[HSE06] rock-salt GeSe (Fm-3m): calculated energy band gap = 0.09 eV [experiment: GeSe (orthorhombic): band gap = 1.2 eV (approximate value)]
[r2SCAN] Ti2Rh6B (Fm-3m): V/N = 13.4 A^3/atom
[r2SCAN+rVV10] Y3AlC (Pm-3m): plasmonic quality factor −ε1/ε2 at 633 nm = 0.00, reflectivity at 633 nm = 43 %, visible light transmittance of a film 10 nm thick = 25 %, variation of reflectance R with polarisation at 633 nm = 0 points, imaginary part of the interband dielectric function averaged over 800–2500 nm = 17.5, ⟨σ_abs⟩/V over the 700–1350 nm band for a small sphere in H₂O = 4.9 μm² per μm³
[r2SCAN+rVV10] SrGa2IBr5 (P212121): V/N = 32.5 A^3/atom
[r2SCAN+rVV10] TaMgO₂N (Cc, No. 9): density = 7.54 g/cc, formation energy ΔEcp relative to the most competing phases = 89 meV per atom, cohesive energy = 6.60 eV/atom
[DD-RSH-CAM with spin-orbit coupling] AgGaSiTe4 (I-4): calculated energy band gap = 1.88 eV
[r2SCAN] Na₄AsH (I4₁/a, No. 88): V/N = 24.3 A^3/atom
[r2SCAN] HfTiCl2 (R3m): total magnetic moment per atom = 0.00 μB/atom
[r2SCAN+rVV10] HgSb2S4 (C2/m): heat of formation = -0.27 eV/atom
[derived from a calculation of effective masses (r2SCAN on HSE06+D3's structure, without spin-orbit coupling)] SnS2 (Pmmn): smallest hole effective mass mh* parallel to the layers from r2SCAN = 0.44 m0, r2SCAN in-plane hole effective mass anisotropy ratio (max/min) = 113.7
[r2SCAN] AlYGe (P6₃/mmc, No. 194): density = 5.02 g/cc, formation energy ΔEcp relative to the most competing phases = 79 meV per atom, cohesive energy = 4.51 eV/atom, Fermi-level density of states = 0.23 per eV per atom
[r2SCAN, of the electrons alone] SrCs₂I₄ (I4/mmm, No. 139): birefringence = 0.010, optical index n = 1.864
[r2SCAN+rVV10] Sr2CaMgSn2 (P42/nmc): V/N = 32.6 A^3/atom
[r2SCAN] Mo₂TiC₂ (P3̄m1, No. 164): density = 7.67 g/cc, cohesive energy = 6.75 eV/atom, Fermi-level density of states = 0.364 per eV per atom
[r2SCAN+rVV10] NbO₄Cl (Cc, No. 9): density = 3.74 g/cc, formation energy ΔEcp relative to the most competing phases = 224 meV per atom, cohesive energy = 4.78 eV/atom
[r2SCAN+rVV10] In₂HgS₂ (P3̄m1, No. 164): heat of formation = -0.52 eV/atom